Computed values

## ordered Na0.5Li0.5Ta0.5Nb0.5O3 (space group R3)
SevenNet-0 (machine-learned potential) results
K0: 97 GPa